{"compound": "scandium aluminate", "space_group": "#148", "system": "R3-ordered, unlike-pair fraction 57%", "method": "rigid-ion Morse (force field)", "energy relative to the R3c order [meV/atom]": -8.594}